DFT results

At the GGA-PBEsol level, monoclinic PtCuAl2 in Cm (remark: doubtful: it includes the strain energy of another functional's geometry) shows an E_f of -0.61 eV/atom.
At the GGA-PBE level, orthorhombic TaNb2N3 in Immm shows an E_f of -0.96 eV/atom.
According to GGA-PBEsol, cubic ZrNbCl6 in Fm-3m has an E_f of -1.39 eV/atom.
According to SevenNet-0 (machine-learned potential), orthorhombic SnPbO2 in Pmn21 (remark: doubtful: it includes the strain energy of another functional's geometry) has an E_f of -1.17 eV/atom.
According to GGA-PBEsol, CuGaAl in R-3m has an E_f of -0.15 eV/atom.
According to LDA, tetragonal AsGa2AlN4 in P-42m (remark: doubtful: it includes the strain energy of another functional's geometry) has an E_f of -0.43 eV/atom.
According to GGA-PBE, trigonal Zr2TiSe6 in P-3m1 has an E_f of -0.94 eV/atom.
According to PET-OMAD-S (machine-learned potential), orthorhombic GaAlPSb in Pmm2 has an E_f of -0.24 eV/atom.
At the WC level, SnTi3Se8 in P-4 (remark: doubtful: it includes the strain energy of another functional's geometry) shows an E_f of -0.67 eV/atom.
According to LAK, ZrHfInC in P-6m2 (remark: doubtful: it includes the strain energy of another functional's geometry) has an E_f of -0.78 eV/atom.
According to SevenNet-0 (machine-learned potential), cubic MnSn3Te4 in Pm-3m (remark: not the ground state) has an E_f of -0.17 eV/atom.
At the WC level, trigonal Cd4SeTe3 in P3m1 (remark: doubtful: it includes the strain energy of another functional's geometry) shows an E_f of -0.39 eV/atom.
At the SCAN level, orthorhombic Zr3TiO8 in Pmm2 (remark: doubtful: it includes the strain energy of another functional's geometry) shows an E_f of -3.65 eV/atom.
At the GGA-PBE level, cubic PtFeNiAl in F-43m shows an E_f of -0.44 eV/atom.
According to rev-vdW-DF2, orthorhombic ScB7N8 in Amm2 has an E_f of -1.02 eV/atom.
At the PET-OMat-S (machine-learned potential) level, tetragonal WCo4Ni3 in P-4m2 shows an E_f of 0.01 eV/atom.
At the GGA-PBEsol level, tetragonal YInGa2N4 in I-4 shows an E_f of -0.64 eV/atom.
According to GGA-PBEsol, orthorhombic Ag2CuSb in Pmn21 has an E_f of 0.08 eV/atom.
At the GGA-PBEsol level, tetragonal AgIn2 in I4/mmm (starting from orthorhombic Fmmm) (remark: doubtful: it includes the strain energy of another functional's geometry) shows an E_f of 0.03 eV/atom.
At the LDA level, TaV2MoO6 in R3 shows an E_f of -2.55 eV/atom.
According to SevenNet-l3i5 (machine-learned potential), tetragonal PdCoGeSi in P4mm (remark: doubtful: it relaxed to a cell whose proportions differ from the given one's by over 8%) has an E_f of -0.25 eV/atom.
According to GGA-PBEsol, trigonal BaSrPbSnO6 in P3m1 (remark: doubtful: it includes the strain energy of another functional's geometry) has an E_f of -1.82 eV/atom.
At the AM05 level, trigonal ZrNb2CN2 in P3m1 (remark: doubtful: it includes the strain energy of another functional's geometry) shows an E_f of -1.26 eV/atom.
At the GGA-PBE level, rhombohedral Mg2SnZn2O5 in R3m shows an E_f of -1.77 eV/atom.